PET-OMat-S (machine-learned potential) gives monoclinic MgZnSn2As4 (space group Pc) a lowest zone-center optical phonon frequency (negative if imaginary) of 43.21 cm⁻¹.
PET-OMat-S (machine-learned potential) gives monoclinic MgSn2HgTe4 (space group P2/m) a lowest zone-center optical phonon frequency (negative if imaginary) of 21.63 cm⁻¹.
PET-OMat-S (machine-learned potential) predicts that orthorhombic TiTaRu2 (space group Cmcm) has a lowest zone-center optical phonon frequency (negative if imaginary) of 108.5 cm⁻¹.
DFT-r2SCAN predicts that tetragonal Ru6ZnSi (space group P4/mmm) (lattice parameters set to Fe6ZnSi values) has a lowest zone-center optical phonon frequency (negative if imaginary) of -113.3 cm⁻¹.
DFT-r2SCAN predicts that tetragonal Ga2PBi (space group I-42d) has a lowest zone-center optical phonon frequency (negative if imaginary) of 54.27 cm⁻¹, an orientation-averaged phonon thermal conductivity at 300 K of 12.38 W m-1 K-1, a phonon thermal conductivity κph in the plane normal to c at 300 K of 13.05 W m-1 K-1, a lattice thermal conductivity parallel to c (300 K) of 11.02 W m-1 K-1 and an average lattice thermal conductivity of the isotopically pure crystal at 300 K of 12.54 W m-1 K-1.
DFT (LDA) gives tetragonal MgCN2 (space group I-4m2) a lowest zone-center optical phonon frequency (negative if imaginary) of 167.4 cm⁻¹, a direction-averaged optical dielectric constant of 2.894, a direction-averaged n(0) of 1.701 and an optical birefringence (extraordinary minus ordinary) of 0.457.
DFT-HSE06 predicts that cubic Co3Si (space group Pm-3m) (+0.75% (111) biaxial strain) has a lowest zone-center optical phonon frequency (negative if imaginary) of 181.7 cm⁻¹.
DFT-r2SCAN predicts that tetragonal Pb4Bi2O (space group I4/mmm) has a lowest zone-center optical phonon frequency (negative if imaginary) of -131.9 cm⁻¹.